When the reaction MoCp(CO)(NO)* → MoCp(CO)* + NO* on Mo(111) is calculated with r2SCAN+rVV10//rev-vdW-DF2 (remark: the same calculation in rev-vdW-DF2 missed its lab check; the saddle has no imaginary mode on a rigid slab), the forward barrier Ea,fwd, referenced to the adsorbed reactant is 0.25 eV.
We ran r2SCAN on missing oxygen atom in amorphous In-Ga-Zn oxide with In, Ga and Zn in the atomic ratio 5:1:6 (162-atom sample no. 3) (remark: a learned potential made the glass; not checked against measurements; corrected for the glass's own relaxation) and found that its long-range migration barrier from the lowest-energy site, charge state +2 is 1.46 eV.
When HCl(ads) on clean Ta(110) (coverage 0.81 per nm², reacted: split into Cl (on Ta) and H (on Ta), 1 Cl-H bond opened) is calculated with rev-vdW-DF2 (remark: the same calculation in r2SCAN+rVV10 missed its lab check; other products may be lower), the adsorption energy with surface reaction, referenced to the gas-phase molecule (exothermic negative) is -3.48 eV.
We ran RPBE//rev-vdW-DF2 on Ta(N(CH3)2)5 → Ta(N(CH3)2)4 + N(CH3)2 (all species adsorbed, Al3Ta(110), Al termination) and found that its saddle-point energy with respect to the gaseous reactant is 2.07 eV.
When a Si dangling bond (backed by three Si, a model of the Pb1 centre) near the interface of SiO2 on Si(001) (0.6 Å into the Si from interface 2, total charge 0, reaction: Si• + H2 → Si-H + H) is calculated with HISS (remark: one path at one site in one model; the products have a lower arrangement; the same calculation in HSE06 missed its lab check), the final-state energy on the reaction path, measured from the unreacted neutral dangling bond and isolated H2 is 1.07 eV.
When the aqueous cleavage of the Si-O bond of Si(CH3)(OH)2-OSiH3 (a cluster model of a low-k organosilicate) by OH⁻ (3 further explicit waters, etchant at 1 mol/L, associative path) is calculated with r2SCAN-D4/SMD//B3LYP-D4 (remark: this method missed its lab check), the ΔG‡(25 °C, largest rise from reactants or any earlier minimum) is 63.1 kJ mol⁻¹ and the log10 of the pseudo-first-order Eyring rate constant per bond in s⁻¹ at 25 °C and 1 mol/L etchant is 1.7.
When a two-atom system of uncharged Be and Ca in free space (lowest electronic state found, spin-unrestricted) is calculated with scalar-relativistic r2SCAN, the expectation value of S² at a separation of 0.07 Å is 12, the expectation value of S² at a separation of 0.1 Å is 6.00, the expectation value of S² at a separation of 0.125 Å is 6.00, the expectation value of S² at a separation of 0.15 Å is 2.01, the expectation value of S² at a separation of 0.2 Å is 2.00 and the expectation value of S² at a separation of 0.25 Å is 2.00.
We ran HSE06-D3(BJ)//r2SCAN+rVV10 on (1-ethyl-1,4-cyclohexadiene)(ethylbenzene)ruthenium adsorbed on a full inhibitor layer of bis(dimethylamino)dimethylsilane (bound by SiMe2(NMe2)2 + H* → SiC4H12N* + C2H7N; 2.1 per nm²) on amorphous SiO2 with 4.1×10¹⁴ OH/cm² (1.45 nm² cell) (remark: not checked against measurements; one patch of a glass that a learned potential made; the slab has a lower form) and found that its energy of molecular adsorption, with negative values meaning bound is -0.93 eV.
When the initial uptake of tricarbonyl(trimethylenemethane)ruthenium with no inhibitor on bare Ru(0001) versus amorphous Si2N2O with 1.7 NH2, 3.4 OH and 3.4 NH per nm² (precursor at 10 Pa) is calculated with transition-state theory on r2SCAN+rVV10 (no better than guessing on published processes) (remark: this method missed its lab check on sticking probabilities; first steps on ideal surfaces, not a film's selectivity; one patch of a glass that a learned potential made; the limits are for a further step that takes 1 s or no time; the slab has a lower form; this approach missed its lab check on selectivity; uptake on Ru(0001) may be too high), the lower limit of log10 of the uptake-rate ratio Ru(0001)/Si2N2O at 150 °C is 9.1, the lower limit of log10 of the uptake-rate ratio Ru(0001)/Si2N2O at 250 °C is 8.3, the lower limit of log10 of the uptake-rate ratio Ru(0001)/Si2N2O at 350 °C is 7.7, the upper limit of log10 of the uptake rate on Ru(0001) over that on Si2N2O at 150 °C is 12.5, the upper limit of log10 of the uptake rate on Ru(0001) over that on Si2N2O at 250 °C is 13.6 and the upper limit of log10 of the uptake rate on Ru(0001) over that on Si2N2O at 350 °C is 12.3.
We ran HSE06 on r2SCAN geometries on a Ga atom (neighbours O at 1.78, 1.86 and 1.87 Å; nearest metal Ga at 2.88 Å; 1.71 Å from the defect) with the most spin in its sphere at an O vacancy (charge +1; the missing O was bonded to 2 Ga and 1 Zn; nearest metals Ga at 1.7 Å, Ga at 1.7 Å, Zn at 2.2 Å, Zn at 2.7 Å and Zn at 3.6 Å) in amorphous gallium zinc oxide with an atomic Ga:Zn ratio of 1:2 (remark: not checked against measurements; a learned potential made the glass; this method's Ga and In couplings were 30 to 70% too small in two measured radicals; the isotropic part lacks core polarization; this form is never the stable one in HSE06) and found that its ⁶⁹Ga Fermi-contact hyperfine constant is 860 MHz, its ⁶⁹Ga hyperfine tensor eigenvalue closest to zero is 798 MHz, its intermediate-magnitude principal value of the ⁶⁹Ga hyperfine tensor is 803 MHz and its principal ⁶⁹Ga HFCC (largest in magnitude) is 978 MHz.
When the band of the O-H stretch of OH bonded to Ge (one mode per cell) at the reacting site after the step H2O(g) → OH* + H* (at the two atoms of one dimer (bare Ge and bare Ge)) on otherwise H-passivated Si(001)-(2×1) surface (2.4 nm² cell) is calculated with rev-vdW-DF2 (remark: the product may have lower forms), the harmonic wavenumber is 3653 cm-1.
We ran r2SCAN+rVV10 on the reaction [CO2]H* + RuO4 → [CO2]ORuO2(OH)* at a full inhibitor layer of HCOOH (bound by HCOOH → CHO2* + ½ H2; 6.7 per nm²) on clean Cu(111) (1.48 nm² cell) and found that its Bader partial charge on the reacting C atom in the transition-state structure is 1.67 e and its Bader partial charge on the reacting H atom in the transition-state structure is 0.43 e.